| formula | space group | functional | result |
|---|---|---|---|
| orthorhombic Co2NiRh3 | #65 | DFT-r2SCAN | Co 3d partial density of states at the Fermi level per eV per Co atom 0.84; Ni 3d partial density of states at the Fermi level per eV per Ni atom 1.04; Rh 4d partial density of states at the Fermi level per eV per Rh atom 0.77 |
| orthorhombic BaMg10Zn2 | #69 | DFT-r2SCAN | Ba 5d partial density of states at the Fermi level per eV per Ba atom 1.09; Zn 3d partial density of states at the Fermi level per eV per Zn atom 0.004 |
| monoclinic Zr3Cu2Al4 | #12 | DFT-r2SCAN | Zr 4d partial density of states at the Fermi level per eV per Zr atom 0.91; Cu 3d partial density of states at the Fermi level per eV per Cu atom 0.15; Al 3p partial density of states at the Fermi level per eV per Al atom 0.19 |
| Mg3CuAg2 | P4/mmm | DFT-r2SCAN | Cu 3d partial density of states at the Fermi level per eV per Cu atom 0.050; Ag 4d partial density of states at the Fermi level per eV per Ag atom 0.024 |
| monoclinic Ca2Pt2Al | #15 | DFT-r2SCAN | Ca 3d partial density of states at the Fermi level per eV per Ca atom 0.20; Pt 5d partial density of states at the Fermi level per eV per Pt atom 0.13; Al 3p partial density of states at the Fermi level per eV per Al atom 0.67 |
| tetragonal Pd2AgAu9 | #123 | DFT-r2SCAN | Pd 4d partial density of states at the Fermi level per eV per Pd atom 0.26; Ag 4d partial density of states at the Fermi level per eV per Ag atom 0.036; Au 5d partial density of states at the Fermi level per eV per Au atom 0.14 |
| hexagonal YPd6As4 | #187 | DFT-r2SCAN | Y 4d partial density of states at the Fermi level per eV per Y atom 0.39; Pd 4d partial density of states at the Fermi level per eV per Pd atom 0.29; As 4s partial density of states at the Fermi level per eV per As atom 0.089; As 4p partial density of states at the Fermi level per eV per As atom 0.39 |
| orthorhombic Co2Ni5Cu | #71 | DFT-r2SCAN | Co 3d partial density of states at the Fermi level per eV per Co atom 0.80; Ni 3d partial density of states at the Fermi level per eV per Ni atom 0.87; Cu 3d partial density of states at the Fermi level per eV per Cu atom 0.19 |